DFT (PBE) gives FeBi2SnO6 (Cm) (remark: not the ground state) a near-Fermi-level density of states (DOS, window half-width ≈ 0.2 eV) of 0.184 states/eV per atom, a spin polarization ratio near the Fermi energy of -76.25 % and a maximum local spin moment of 3.276 Bohr magnetons. MS2 gives alpha-Ta2C (P-3m1) (-2% biaxial strain in the (0001) plane) a near-Fermi-level density of states (DOS, window half-width ≈ 0.2 eV) of 0.215 states/eV per atom, a strain-induced change in total energy of 21.35 meV atom⁻¹ and an average of the two in-plane principal stresses (tension taken as positive) of -12.67 GPa. SCAN predicts that Lu₂AsBi (R-3m) has a near-Fermi-level density of states (DOS, window half-width ≈ 0.2 eV) of 0.165 states/eV per atom and an average band velocity magnitude at EF of 7.255 10⁵ m/s. DFT (r2SCAN) predicts that RuB4 (Pnnm) (at 6 GPa) has a near-Fermi-level density of states (DOS, window half-width ≈ 0.2 eV) of 0.224 states/eV per atom. DFT (PBEsol) predicts that IrCuAl3 (P3m1) (on the lattice of NiCuAl3) has a near-Fermi-level density of states (DOS, window half-width ≈ 0.2 eV) of 0.191 states/eV per atom. GFN1-xTB (tight binding) gives a sheet of NbWS₄ (+1% biaxial strain in its plane) a near-Fermi-level density of states (DOS, window half-width ≈ 0.2 eV) of 0.825 states/eV per atom, a strain-induced change in total energy of 2.195 meV atom⁻¹ and an average in-plane stress (tensile positive) of 0.961 N/m. DFT-LDA gives WMoO₂S₂ (P-6m2) (at 6 GPa) a near-Fermi-level density of states (DOS, window half-width ≈ 0.2 eV) of 0.127 states/eV per atom. revTPSS predicts that HfRuMoN₃ (I4mm) has a near-Fermi-level density of states (DOS, window half-width ≈ 0.2 eV) of 0.714 states/eV per atom. DFT (PBE) gives BaCd₄La (F-43m) a near-Fermi-level density of states (DOS, window half-width ≈ 0.2 eV) of 0.680 states/eV per atom. DFT (PBEsol) gives InGaSb₂N₄ (Pm) (on the lattice of InGaAl2N4) a near-Fermi-level density of states (DOS, window half-width ≈ 0.2 eV) of 0.133 states/eV per atom. DFT (r2SCAN) gives CaSnO₂S (P4/mmm) (remark: doubtful) a near-Fermi-level density of states (DOS, window half-width ≈ 0.2 eV) of 0.028 states/eV per atom. DFT-LDA gives Ti₆InPb (P-6m2) (-2% biaxial strain in the (11-20) plane) a near-Fermi-level density of states (DOS, window half-width ≈ 0.2 eV) of 0.931 states/eV per atom, a strain-induced change in total energy of 8.569 meV atom⁻¹ and an average of the two in-plane principal stresses (tension taken as positive) of -3.590 GPa.